Simulation summary

compound	system	functional	remark	transition-state destabilization relative to the clean surface, both energies referenced to the gas (positive = less stable) [eV]
reaction AlH3(N(CH3)3)* → AlH2(N(CH3)3)* + H* on Ru(0001) precovered with 3.1 Me-amd per nm²	1.59 nm² cell, Me-amd: N,N'-dimethylacetamidinate	rev-vdW-DF2	this method missed its lab check on clean surfaces' barriers; the clean surface's cell may differ in width	1.98
CH3OH* → CH2OH* + H* on acac-precovered Ir(111) (3.1 acac/nm²)	1.61 nm² cell, acac: acetylacetonate	RPBE//rev-vdW-DF2	the layer has a lower arrangement that the search missed; the search may have missed a lower arrangement of the layer; it binds differently on the clean surface; the clean surface's cell may differ in width	1.47
the reaction BH3* → BH2* + H* on Mo(321) precovered with 3.0 (CH3)3CN per nm²	1.67 nm² cell	optB88-vdW//rev-vdW-DF2	the same calculation in rev-vdW-DF2 missed its lab check on clean surfaces' barriers; the layer has a lower arrangement that the search missed; counts from the reactant's rearranged layer; the search may have missed a lower arrangement of the layer; the clean surface's cell may differ in width	-0.26
the reaction Rh(C2H4)2(acac)* → Rh(C2H4)(acac)* + C2H4* on Rh(211) precovered with 5.6 CH3 per nm²	1.78 nm² cell, acac: acetylacetonate	optB88-vdW//rev-vdW-DF2	the same calculation in rev-vdW-DF2 missed its lab check on clean surfaces' barriers; DFT didn't follow the whole path; it binds differently on the clean surface	1.71